Formula & System & Theory & Remark & Result \\
\hline
amorphous InGaZnO4 of low density (4.75 g/cm³) & hydroxyl's O at interstitial H (charge +1) & r²SCAN with half a core hole & such values missed their lab check; a learned potential made the glass; some sites aren't minima in HSE06; some sites include a lasting rearrangement of the glass & onset of the O K-edge absorption (where the cross-section reaches 0.25 Mb, with 1 eV broadening, calibrated to ZnO's measured peak, mean over 33 sites) 533.64 eV; onset of the O K-edge absorption (where the cross-section reaches 0.25 Mb, with 1 eV broadening, calibrated to ZnO's measured peak, lowest of 33 sites) 532.46 eV; onset of the O K-edge absorption (where the cross-section reaches 0.25 Mb, with 1 eV broadening, calibrated to ZnO's measured peak, highest of 33 sites) 535.02 eV; scatter (1σ) of the onset of the O K-edge absorption (over 33 sites) 0.54 eV; onset of the O K-edge absorption (where the cross-section reaches 0.25 Mb, with 1 eV broadening, calibrated to ZnO's measured peak, mean over the 4 sites where it's bonded to 1 Ga and 1 Zn) 534.00 eV; onset of the O K-edge absorption (where the cross-section reaches 0.25 Mb, with 1 eV broadening, calibrated to ZnO's measured peak, mean over the 4 sites where it's bonded to 2 In) 533.03 eV \\
amorphous Ga-Zn-O with Ga:Zn = 2:1 & O atom (neighbours Ga at 1.84 Å (which has 4 O), Ga at 1.84 Å (5 O), Zn at 2.05 Å (4 O)), quenched, defect-free, sample ID 5, 1 eV broadening applied, energy calibrant: measured ZnO peak & LAK with a full core hole on r²SCAN geometries & such values missed their lab check; a learned potential made the glass & onset of the O K-edge absorption (where the cross-section reaches 0.25 Mb) 532.34 eV; centroid of the O K-edge absorption (over 528 to 548 eV) 538.67 eV; peak energy of the O K-edge absorption (1st of 2 peaks) 534.9 eV; peak energy of the O K-edge absorption (2nd of 2 peaks) 537.8 eV \\